{"formula": "cubic indium oxide", "case": "Na_In, charge -1, spin 1/2, on the In site with 6 O at a mean 2.18 Å, about C1 symmetry, nucleus: In with 6 O at 2.15 to 2.22 Å, 4.54 Å from the atom with the most spin", "xc": "PBEsol on HSE06 geometries", "remark": "this charge is never the stable one", "¹¹⁵In nuclear quadrupole coupling constant [MHz]": 146, "spin density integrated over the atom's Voronoi cell [electrons]": 0.001}
{"formula": "IGZO (InGaZnO₄)", "sg": "P2/m, no. 10", "case": "Sn_In-Vac_In complex, Ga and Zn ordered in rows, charge -1, spin 1/2, on the In site with 6 O at a mean 2.19 Å and the In site with 6 O at a mean 2.19 Å, about C1 symmetry, nucleus: In with 6 O at 2.13 to 2.22 Å, 5.06 Å from the atom with the most spin", "xc": "PBEsol on HSE06 geometries", "¹¹⁵In nuclear quadrupole coupling constant [MHz]": 145, "spin density integrated over the atom's Voronoi cell [electrons]": 0.000}